Computed values

The (11-20) surface of Si2CGe in P3m1 (7.0 Å film) was studied in PBE, where its average nearest-neighbour interatomic distance equals 2.052 Å, its extent of the slab's atomic coordinates along the surface normal equals 7.051 Å and its closest atom–atom distance equals 1.779 Å.
The (0001) surface of χ-Co3W (4.0-Å-thick slab) was studied in PBEsol, where its average nearest-neighbour interatomic distance equals 2.376 Å, its extent of the slab's atomic coordinates along the surface normal equals 1.997 Å and its closest atom–atom distance equals 2.376 Å.
The (1 0 0) surface of NbS2 in P42/mnm (9.0-Å-thick slab) was studied in PBEsol, where its average nearest-neighbour interatomic distance equals 2.366 Å, its extent of the slab's atomic coordinates along the surface normal equals 8.734 Å and its closest atom–atom distance equals 2.315 Å.
Within PBE, the (110) surface of BeZnO2 in I-42d (6.1 Å film) is found to have an average nearest-neighbour interatomic distance of 1.671 Å, an extent of the slab's atomic coordinates along the surface normal of 4.880 Å and a closest atom–atom distance of 1.536 Å.
The (11-20) surface of InS2Ta in P-6m2 (4.9-Å-thick slab) was studied in PBEsol, where its average nearest-neighbour interatomic distance equals 2.584 Å, its extent of the slab's atomic coordinates along the surface normal equals 3.430 Å and its closest atom–atom distance equals 2.340 Å.
The (0001) surface of quartz (O2Si) in P3221 (5.5-Å-thick slab) was studied in PBEsol, where its average nearest-neighbour interatomic distance equals 1.578 Å, its extent of the slab's atomic coordinates along the surface normal equals 4.477 Å and its closest atom–atom distance equals 1.525 Å.
Within PBE, a (11-20) film of HgCdSe2 (about 9 Å thick, with Te for the outermost Se) is found to have an average nearest-neighbour interatomic distance of 2.699 Å, a thickness between the outermost atoms of 7.524 Å and a nearest-neighbour distance from a substitution site to the rest of the slab of 2.775 Å.
Within PBE, the (0 1 0) surface of HfSi4V in Amm2 (8.9-Å-thick slab) is found to have an average nearest-neighbour interatomic distance of 2.490 Å, an extent of the slab's atomic coordinates along the surface normal of 7.556 Å and a closest atom–atom distance of 2.365 Å.
Within PBEsol, the (0 1 0) surface of N3Sc2Y in Immm (6.9-Å-thick slab) is found to have an average nearest-neighbour interatomic distance of 2.240 Å, an extent of the slab's atomic coordinates along the surface normal of 4.625 Å and a closest atom–atom distance of 2.208 Å.
Within PBEsol, the (0 0 1) surface of O2Ru in P42/mnm (10.8-Å-thick slab) is found to have an average nearest-neighbour interatomic distance of 1.895 Å, an extent of the slab's atomic coordinates along the surface normal of 9.121 Å and a closest atom–atom distance of 1.822 Å.
Within r2SCAN, the (11-20) surface of GeSi2C2Sn in P3m1 (3.5 Å film) is found to have an average nearest-neighbour interatomic distance of 1.926 Å, an extent of the slab's atomic coordinates along the surface normal of 2.856 Å and a closest atom–atom distance of 1.762 Å.
Within PBE, a (001)-oriented film of AgBaO2 (about 9 Å thick, orientation given in the ordered crystal's axes, with rubidium in place of the outermost barium) is found to have an average nearest-neighbour interatomic distance of 2.192 Å, a thickness between the outermost atoms of 6.913 Å and a nearest-neighbour distance from a substitution site to the rest of the slab of 2.790 Å.
The (1 0 0) surface of orthorhombic RuTe2 (13.4-Å-thick slab) was studied in PBE, where its average nearest-neighbour interatomic distance equals 2.598 Å, its extent of the slab's atomic coordinates along the surface normal equals 12.94 Å and its closest atom–atom distance equals 2.521 Å.
Within r2SCAN, the (3 1 1) surface of face-centered cubic Mg (6.8-Å-thick slab) is found to have an average nearest-neighbour interatomic distance of 3.072 Å, an extent of the slab's atomic coordinates along the surface normal of 5.118 Å and a closest atom–atom distance of 3.071 Å.
Within PBE, the (010) surface of Hf3O8 in Cmmm (16.8 Å film) is found to have an average nearest-neighbour interatomic distance of 2.053 Å, an extent of the slab's atomic coordinates along the surface normal of 16.02 Å and a closest atom–atom distance of 1.967 Å.
The (0 0 1) surface of Fe in Fm-3m (7.3-Å-thick slab) was studied in PBEsol, where its average nearest-neighbour interatomic distance equals 2.376 Å, its extent of the slab's atomic coordinates along the surface normal equals 5.247 Å and its closest atom–atom distance equals 2.345 Å.
The (11-20) surface of AlN2Ti in P3m1 (4.7-Å-thick slab) was studied in PBEsol, where its average nearest-neighbour interatomic distance equals 1.858 Å, its extent of the slab's atomic coordinates along the surface normal equals 3.210 Å and its closest atom–atom distance equals 1.818 Å.
The (1 0 0) surface of InN4Sc2Y in I4/mmm (11.6-Å-thick slab) was studied in PBEsol, where its average nearest-neighbour interatomic distance equals 2.245 Å, its extent of the slab's atomic coordinates along the surface normal equals 9.449 Å and its closest atom–atom distance equals 2.169 Å.
Within PBE, the (110) surface of NbMnN in I41md (6.0 Å film) is found to have an average nearest-neighbour interatomic distance of 1.932 Å, an extent of the slab's atomic coordinates along the surface normal of 4.592 Å and a closest atom–atom distance of 1.840 Å.
Within PBEsol, a (010) film of SrCl2 (about 13 Å thick, with F for the outermost Cl) is found to have an average nearest-neighbour interatomic distance of 2.696 Å, a thickness between the outermost atoms of 11.17 Å and a nearest-neighbour distance from a substitution site to the rest of the slab of 2.412 Å.
The (100) surface of ZrO2 in Pca21 (8.0 Å film) was studied in PBE, where its average nearest-neighbour interatomic distance equals 2.017 Å, its extent of the slab's atomic coordinates along the surface normal equals 7.388 Å and its closest atom–atom distance equals 1.988 Å.
The (1 0 1) surface of SeTl in I4/mcm (7.8-Å-thick slab) was studied in LDA, where its average nearest-neighbour interatomic distance equals 2.721 Å, its extent of the slab's atomic coordinates along the surface normal equals 5.795 Å and its closest atom–atom distance equals 2.483 Å.
A (100) film of Au5Ag (about 14 Å thick ({111} on the underlying cubic axes), with Pt for the outermost Au) was studied in PBE, where its average nearest-neighbour interatomic distance equals 2.862 Å, its thickness between the outermost atoms equals 11.71 Å and its nearest-neighbour distance from a substitution site to the rest of the slab equals 2.837 Å.
The (1 1 0) surface of NbP in I41md (8.2-Å-thick slab) was studied in PBEsol, where its average nearest-neighbour interatomic distance equals 2.460 Å, its extent of the slab's atomic coordinates along the surface normal equals 7.147 Å and its closest atom–atom distance equals 2.380 Å.